Computed values

According to DFT-HSE06, Ga on Ge's site next to S on Ge's site in diamond-cubic Ge in Fd-3m (at the measured lattice, charge 0, spin 1/2, about C3v symmetry, nucleus: Ge with 4 Ge at 2.45 Å, 7.94 Å from the atom with the most spin, mean of 6 alike) (remark: the cell is far too small for this state; sensitive to the k-mesh; the isotropic part lacks core polarization) has a ⁷³Ge A-tensor principal component with the smallest absolute value of -11.9 MHz, a principal HFCC A(⁷³Ge), intermediate in magnitude of -12.1 MHz and a ⁷³Ge principal hyperfine coupling constant (largest in magnitude) of -12.7 MHz.
According to DFT-HSE06, Cu on Ge's site in rutile GeO2 in P42/mnm (charge -2, spin 1/2, about C2h symmetry, nucleus: Ge with 6 O at 1.83 to 1.96 Å, 3.38 Å from the atom with the most spin, mean of 2 alike) (remark: the isotropic part lacks core polarization) has a ⁷³Ge A-tensor principal component with the smallest absolute value of -1.97 MHz, a principal HFCC A(⁷³Ge), intermediate in magnitude of -2.08 MHz and a ⁷³Ge principal hyperfine coupling constant (largest in magnitude) of -2.60 MHz.